Computed values

At the GGA-PBEsol level, intermetallic NbNi4 (Imma) shows a lowest optical phonon at the zone centre (negative if imaginary) of 83.54 cm⁻¹.